Computed values

formula; system; method; remark; result
gas-phase reaction W(OEt)6 → W(OH)(OEt)5 + C2H4; -; PBE0-D3(BJ); not checked against measurements; "ΔH‡_298K for a single step 257.1 kJ mol⁻¹; one-step entropy change on activation at 298 K and 1 bar 12 J/(mol K)"
gas-phase reaction In(NEt2) → InH + EtN=CHMe; -; PBE0-D3(BJ); "not checked against measurements; the saddle lies below the separated products"; "ΔH‡_298K for a single step 118.0 kJ mol⁻¹; one-step entropy change on activation at 298 K and 1 bar 12 J/(mol K)"
gas-phase reaction GeH3(NEtMe) → GeH2 + HNEtMe; -; r2SCAN-D4//PBE0-D3(BJ); not checked against measurements; ΔH‡_298K for a single step 193.7 kJ mol⁻¹
the gas-phase reaction Rh(MeCp)(C2H4)2 + NH3 → Rh(NH2)(C2H4)2 + MeCpH; -; PBE0-D3(BJ); "not checked against measurements; the saddle lies below the separated products; the barrier from the reactants' complex may be much higher"; "ΔH‡ (298 K), one step, relative to separated reactants 154.3 kJ mol⁻¹; activation entropy ΔS‡ at 298 K and 1 bar, elementary step, referenced to the isolated reactants -162 J/(mol K)"
the gas-phase reaction MoHBr3 → MoBr2 + HBr; -; ωB97M(2)//ωB97M-V; "not checked against measurements; the products need a change of spin"; ΔH‡_298K for a single step 258.1 kJ mol⁻¹
gas-phase conversion of WOF4 to WOClF3 via protonolysis by HCl with release of HF; -; PBE0-D3(BJ)//ωB97X-D3(BJ); the same calculation in ωB97M-V missed its lab check on activation energies; enthalpy barrier at 298 K with respect to the free reactants on the singlet potential energy surface 41.5 kJ mol⁻¹
gas-phase reaction Mo(iPr-amd)3 + H2 → MoH(iPr-amd)2 + HiPr-amd; iPr-amd: N,N'-diisopropylacetamidinato; PBE0-D3(BJ); "not checked against measurements; the saddle lies below the separated products; oxidative addition wasn't searched"; "ΔH‡ (298 K), one step, relative to separated reactants 98.4 kJ mol⁻¹; activation entropy ΔS‡ at 298 K and 1 bar, elementary step, referenced to the isolated reactants -130 J/(mol K)"
gas-phase reaction MoOCl4 + Si(NH2)(OSiH3)3 → Mo(NHSi(OSiH3)3)(OH)Cl4; "second reactant: a molecular model of an amino group on oxide; surface modeled: silicon oxynitride"; ωB97M-V//ωB97X-D3(BJ) (ωB97X-V for some structures); not checked against measurements; enthalpy barrier at 298 K with respect to the free reactants on the singlet potential energy surface 142.4 kJ mol⁻¹
gas-phase reaction SrCp2 + H2O → SrCp(OH) + CpH; -; ωB97M(2)//PBE0-D3(BJ); "not checked against measurements; the saddle lies below the separated products; the barrier from the reactants' complex may be much higher"; ΔH‡ (298 K), one step, relative to separated reactants 19.9 kJ mol⁻¹
gas-phase reaction YMe3 + NH3 → YMe2(NH2) + CH4; -; CCSD(T)//PBE0-D3(BJ); "not checked against measurements; the reactants first form a complex; the barrier from the reactants' complex may be much higher"; ΔH‡ (298 K), one step, relative to separated reactants -64.4 kJ mol⁻¹
gas-phase reaction Sn(iPr)(NMe2)3 + H2O → Sn(NMe2)3(OH) + C3H8; -; CCSD(T)//PBE0-D3(BJ); "not checked against measurements; the barrier from the reactants' complex may be much higher"; ΔH‡ (298 K), one step, relative to separated reactants 146.7 kJ mol⁻¹
the gas-phase reaction Zr(tBu)(OMe)3 → ZrH(OMe)3 + Me2C=CH2; -; CCSD(T)//PBE0-D3(BJ); not checked against measurements; ΔH‡_298K for a single step 140.7 kJ mol⁻¹
gas-phase reaction Se(SiMe3)2 + NH3 → Se(SiMe3)(NH2) + SiHMe3; -; ωB97M(2)//PBE0-D3(BJ); "not checked against measurements; a lower saddle may have been missed; the barrier from the reactants' complex may be much higher"; ΔH‡ (298 K), one step, relative to separated reactants 401.2 kJ mol⁻¹
the gas-phase reaction AlHF2 → AlF + HF; -; PBE0-D3(BJ); the same calculation in ωB97M-V missed its lab check on main-group barriers; "activation enthalpy ΔH‡ at 298 K, one step 295.2 kJ mol⁻¹; activation entropy of an individual reaction step at 298 K and 1 bar 12 J/(mol K)"
gas-phase reaction Al(C2H5)I2 → AlHI2 + C2H4; -; rev-vdW-DF2//PBE0-D3(BJ); the same calculation in ωB97M-V missed its lab check on main-group barriers; activation enthalpy ΔH‡ at 298 K, one step 129.6 kJ mol⁻¹
gas-phase reaction Ru(chd)(CO)2 + C6H5OH → RuH(OC6H5)(chd)(CO)2; "second reactant: a molecular model of a phenolic hydroxyl; surface modeled: an oxidised carbon mask, or a resist; chd: 1,3-cyclohexadiene"; PW6B95-D3(BJ)//ωB97X-D3(BJ); not checked against measurements; enthalpy barrier at 298 K with respect to the free reactants on the singlet potential energy surface 83.9 kJ mol⁻¹
gas-phase reaction HfI4 + H2O → HfI3(OH) + HI; -; PBE0-D3(BJ); "not checked against measurements; the barrier from the reactants' complex may be much higher"; "ΔH‡ (298 K), one step, relative to separated reactants 16.6 kJ mol⁻¹; activation entropy ΔS‡ at 298 K and 1 bar, elementary step, referenced to the isolated reactants -129 J/(mol K)"
gas-phase reaction Nb(NMe2)5 + NH3 → Nb(NH2)(NMe2)4 + HNMe2; -; ωB97M(2)//PBE0-D3(BJ); "not checked against measurements; the barrier from the reactants' complex may be much higher"; ΔH‡ (298 K), one step, relative to separated reactants 21.9 kJ mol⁻¹
gas-phase silylation MoO2(acac)2 + Si2H6 → MoO2(SiH3)(acac) + SiH3OC(CH3)(CHC(CH3)(O)); acac: acetylacetonate; ωB97M-V//ωB97X-D3(BJ); "not checked against measurements; part of the path wasn't followed, so the barrier may be higher"; enthalpy barrier at 298 K with respect to the free reactants on the singlet potential energy surface 162.2 kJ mol⁻¹
gas-phase reaction AsH2(OtBu) → AsH + tBuOH; -; ωB97M(2)//PBE0-D3(BJ); "not checked against measurements; the products need a change of spin"; ΔH‡_298K for a single step 204.2 kJ mol⁻¹
gas-phase reaction TiCp2Cl2 + H2 → TiCp2HCl + HCl; -; r2SCAN-D4//PBE0-D3(BJ); not checked against measurements; ΔH‡ (298 K), one step, relative to separated reactants 123.6 kJ mol⁻¹
the gas-phase reaction Mo(CO)5 + SiF(OH)(OSiH3)2 → MoH(OSiF(OSiH3)2)(CO)5; "second reactant: a molecular model of a silanol beside a fluoride; surface modeled: silica"; PBE0-D3(BJ)//ωB97X-D3(BJ); not checked against measurements; enthalpy barrier at 298 K with respect to the free reactants on the singlet potential energy surface 71.9 kJ mol⁻¹
ligand-exchange pathway from ZrF4 + SiH2Cl2 to ZrClF3 + SiH2ClF in the gas phase; -; PBE0-D3(BJ)//ωB97X-D3(BJ); not checked against measurements; enthalpy barrier at 298 K with respect to the free reactants on the singlet potential energy surface 33.1 kJ mol⁻¹
gas-phase reaction GaEt3 + NH3 → GaEt2(NH2) + C2H6; -; r2SCAN-D4//PBE0-D3(BJ); "not checked against measurements; the barrier from the reactants' complex may be much higher"; ΔH‡ (298 K), one step, relative to separated reactants 49.4 kJ mol⁻¹